Formula; Case; Functional; Remark; Flat-lying to heaped or upright conversion energy [eV]
Ag_3 cluster on the clean RuO2(110) surface; unreacted with the surface; r2SCAN+rVV10; "this method missed its lab check; the slab's magnetism may be an artefact"; 0.35
Pt_4 cluster on monolayer MoTe2; unreacted with the surface; HSE06+D3(BJ)//r2SCAN+rVV10; the same calculation in r2SCAN+rVV10 missed its lab check; -0.93